DFT results

AgCl(100) slab, reaction Ag* + Cl* + HNMe2(g) → Ag vacancy + Ag(NMe2)(g) + HCl(g) at a top Ag atom (originally bonded to 4 Cl), simulation cell with a 1.81 nm² cross-section parallel to the surface by HSE06-D3(BJ)//r2SCAN+rVV10 (remark: r2SCAN+rVV10 missed its lab check on which materials etch; the whole slab distorted, so it may not be the real surface) → overall reaction energy per atom removed 4.68 eV
periodic bulk crystal of Ga2O3 (C2/m), etch reaction 1/2 Ga2O3(s) + 3 Hacac(g) → Ga(acac)3(g) + 1.5 H2O(g) by HSE06-D3(BJ)//r2SCAN+rVV10 (remark: only r2SCAN+rVV10 has a lab check's verdict) → overall reaction energy per atom removed 0.08 eV
periodic bulk crystal of CuCl2 (C2/m), etch reaction CuCl2(s) + 2 HI(g) → CuI2(g) + 2 HCl(g) by HSE06-D3(BJ)//r2SCAN+rVV10 (remark: only r2SCAN+rVV10 has a lab check's verdict) → overall reaction energy per atom removed 1.26 eV
wurtzite-type ZnO(10-10), clean surface, reaction Zn* + 2 iPrOH(g) → Zn vacancy holding 2 H + Zn(OiPr)2(g) at a top Zn atom (originally bonded to 3 O), simulation cell with a 1.34 nm² cross-section parallel to the surface by rev-vdW-DF2//r2SCAN+rVV10 (remark: r2SCAN+rVV10 missed its lab check on which materials etch) → overall reaction energy per atom removed 0.57 eV
CoCl2(10-14) slab, reaction Co* + 2 Cl* + PEt3(g) → Co vacancy + CoCl2(PEt3)(g) at a top Co atom (originally bonded to 5 Cl), simulation cell with a 1.49 nm² cross-section parallel to the surface by ωB97M-V//r2SCAN+rVV10 (remark: not checked against measurements; another spin state is close in energy) → overall reaction energy per atom removed 1.67 eV
MgF2(110) slab, reaction Mg* + 2 F* + 2 SiCl4(g) → Mg vacancy + MgCl2(g) + 2 SiFCl3(g) at a top Mg atom (originally bonded to 5 F), simulation cell with a 1.58 nm² cross-section parallel to the surface by r2SCAN+rVV10 (remark: this method missed its lab check on which materials etch) → overall reaction energy per atom removed 4.71 eV
fluorinated α-Al2O3 (0001) surface with an F coverage of 15.3 nm⁻², reaction Al* + 3 F* + 3 H2(g) → Al vacancy + AlH3(g) + 3 HF(g) at a top Al atom (originally bonded to 3 O and 3 F), simulation cell with a 1.37 nm² cross-section parallel to the surface by RPBE//r2SCAN+rVV10 (remark: r2SCAN+rVV10 missed its lab check on which materials etch) → overall reaction energy per atom removed 7.25 eV
clean bixbyite In2O3(111), reaction In* + 3 HCl(g) + 2 pyridine(g) → In vacancy holding 3 H + InCl3(py)2(g) (py = pyridine) at a top In atom (originally bonded to 5 O), simulation cell with a 1.78 nm² cross-section parallel to the surface by rev-vdW-DF2//r2SCAN+rVV10 (remark: not checked against measurements) → overall reaction energy per atom removed -3.39 eV
β-phase ZrF4(100), reaction Zr* + 4 F* + 2 Si(CH3)3(OCH3)(g) → Zr vacancy + ZrF2(OCH3)2(g) + 2 SiF(CH3)3(g) at a top Zr atom (originally bonded to 6 F), simulation cell with a 1.54 nm² cross-section parallel to the surface by ωB97M-V//r2SCAN+rVV10 (remark: r2SCAN+rVV10 missed its lab check on which materials etch) → overall reaction energy per atom removed 3.24 eV
β-ZrF4(100) plus one ZrF4 formula unit, reaction Zr* + 4 F* + 3 C2H6(g) → ZrF(C2H5)3(g) + 3 HF(g) at the added Zr atom (originally bonded to 6 F), simulation cell with a 1.54 nm² cross-section parallel to the surface by rev-vdW-DF2//r2SCAN+rVV10 (remark: r2SCAN+rVV10 missed its lab check on which materials etch) → overall reaction energy per atom removed 8.79 eV
periodic bulk crystal of ZnCl2 (Pna21), etch reaction ZnCl2(s) + 2 N2H4(g) → ZnCl2(N2H4)2(g) by HSE06-D3(BJ)//r2SCAN+rVV10 (remark: only r2SCAN+rVV10 has a lab check's verdict) → overall reaction energy per atom removed -0.38 eV
GaF3 in the amorphous phase, reaction Ga* + 3 F* + SiCl4(g) → Ga vacancy + GaF2Cl(g) + SiFCl3(g) at a top Ga atom (originally bonded to 5 F), simulation cell with a 1.39 nm² cross-section parallel to the surface by r2SCAN+rVV10 (remark: this method missed its lab check on which materials etch; one site of one small amorphous model) → overall reaction energy per atom removed 2.14 eV
bulk PbF2 (Fm-3m), etch reaction PbF2(s) + Hhfac(g) → PbF(hfac)(g) + HF(g) by rev-vdW-DF2//r2SCAN+rVV10 (remark: only r2SCAN+rVV10 has a lab check's verdict) → overall reaction energy per atom removed 1.88 eV
periodic bulk crystal of NiCl2 (R-3m), etch reaction NiCl2(s) + 2 THF(g) → NiCl2(THF)2(g) by ωB97M-V//r2SCAN+rVV10 (remark: only r2SCAN+rVV10 has a lab check's verdict) → overall reaction energy per atom removed 0.56 eV
periodic bulk crystal of AlF3 (R-3c), etch reaction AlF3(s) + 2 HBr(g) → AlFBr2(g) + 2 HF(g) by rev-vdW-DF2//r2SCAN+rVV10 (remark: only r2SCAN+rVV10 has a lab check's verdict) → overall reaction energy per atom removed 3.32 eV
(111)-oriented Cu2O with a clean surface, reaction Cu* + CH3OH(g) → Cu vacancy holding 1 H + Cu(OCH3)(g) at a top Cu atom (originally bonded to 1 O), simulation cell with a 1.24 nm² cross-section parallel to the surface by RPBE//r2SCAN+rVV10 (remark: r2SCAN+rVV10 missed its lab check on which materials etch; its electronic state is in doubt) → overall reaction energy per atom removed 1.98 eV
HfOF2 in the amorphous phase, reaction Hf* + 4 F* + 4 Al(CH3)3(g) → Hf vacancy + Hf(CH3)4(g) + 4 AlF(CH3)2(g) at a top Hf atom (originally bonded to 6 F), simulation cell with a 1.39 nm² cross-section parallel to the surface by ωB97M-V//r2SCAN+rVV10 (remark: r2SCAN+rVV10 missed its lab check on which materials etch; one site of one small amorphous model) → overall reaction energy per atom removed 4.18 eV
InF3(01-12) slab, reaction In* + 3 F* + CH4(g) → In vacancy + InF2(CH3)(g) + HF(g) at a top In atom (originally bonded to 6 F), simulation cell with a 1.17 nm² cross-section parallel to the surface by RPBE//r2SCAN+rVV10 (remark: r2SCAN+rVV10 missed its lab check on which materials etch) → overall reaction energy per atom removed 3.73 eV
bulk ruthenium (P63/mmc), etch reaction Ru(s) + 5 CO(g) → Ru(CO)5(g) by r2SCAN+rVV10 → overall reaction energy per atom removed -3.63 eV
bulk Cr2O3 (R-3c), etch reaction 1/2 Cr2O3(s) + 3 Hacac(g) → Cr(acac)3(g) + 1.5 H2O(g) by r2SCAN+rVV10 → overall reaction energy per atom removed -0.36 eV
periodic bulk crystal of MgCl2 (R-3m), etch reaction MgCl2(s) + 2 Hacac(g) → Mg(acac)2(g) + 2 HCl(g) by ωB97M-V//r2SCAN+rVV10 (remark: only r2SCAN+rVV10 has a lab check's verdict) → overall reaction energy per atom removed 1.48 eV
chlorinated monoclinic HfO2(-111), with 9.2 Cl per nm², reaction Hf* + 4 Cl* + Hdmae(g) → Hf vacancy + HfCl3(dmae)(g) + HCl(g) (dmae = 2-dimethylaminoethoxide) at a top Hf atom (originally bonded to 4 O and 3 Cl), 1.31 nm² cell by RPBE//r2SCAN+rVV10 (remark: r2SCAN+rVV10 missed its lab check on which materials etch; includes the strain of a crowded layer; may include a rearrangement of the surface) → overall reaction energy per atom removed -2.47 eV
HfF4 in the amorphous phase, reaction Hf* + 4 F* + 4 HCl(g) → Hf vacancy + HfCl4(g) + 4 HF(g) at a top Hf atom (originally bonded to 6 F), simulation cell with a 1.39 nm² cross-section parallel to the surface by rev-vdW-DF2//r2SCAN+rVV10 (remark: r2SCAN+rVV10 missed its lab check on which materials etch; one site of one small amorphous model) → overall reaction energy per atom removed 3.06 eV
LaF3(0001), reaction La* + 3 F* + 2 iPrOH(g) → La vacancy + LaF(OiPr)2(g) + 2 HF(g) at a top La atom (originally bonded to 9 F), 1.33 nm² cell by rev-vdW-DF2//r2SCAN+rVV10 (remark: r2SCAN+rVV10 missed its lab check on which materials etch) → overall reaction energy per atom removed 6.53 eV